Calculated properties

| crystal | space group | theory | work function Φ [eV] |
|---|---|---|---|
| Ge3Hf5 (10-12) surface | P63/mcm, #193 | PBEsol | 4.01 |